Calculated properties

Calculations on the (110) surface of RhPt [I41/amd] (5.4 Å film) with HSE12s yield a calculated E$_g$ of 0.00 eV.
With DFT (r2SCAN), we obtain for Al$_2$ZnCu$_2$ [Pmmn, no. 59] an electronic DOS in a window of about ±0.2 eV centered on the Fermi energy of 0.221 states/eV per atom.
With DFT (LDA), we obtain for the (10$\bar{1}$0) surface of ScCaSe$_2$ [R$\bar{3}$m, no. 166] (4.5 Å thick layer) (remark: doubtful: it includes the strain energy of another functional's geometry) a surface formation energy of 1.01 J/m^2.
With HISS, we obtain for a (110) film of Ti4RhAg (about 8 Å thick, with Cu for the outermost Rh) a calculated E$_g$ of 0.00 eV.
Calculations on the (001) surface of CmAs [Fm-3m] (8.7 Å film) with HISS yield a work function φ of 3.85 eV.
With DFT-PBEsol, we obtain for a (100)-oriented surface of tetragonal UNi2P2 [I4/mmm, no. 139] (slab thickness = 7.4 Å) a magnetic moment of 0.45 Bohr magnetons per atom.
Calculations on Pd2TeSe6 [P-31m] with SevenNet-l3i5 (machine-learned potential) (remark: without LO-TO splitting) yield an ω$_{max}$(Γ) of 177 cm-1.
Calculations on Cl substituting for C (site 3 of 3) in Ti4TaAl2C3 [R3m] (1 in 12) with PET-MAD-S 1.6 (machine-learned potential) yield a substitutional energy of 1.53 eV.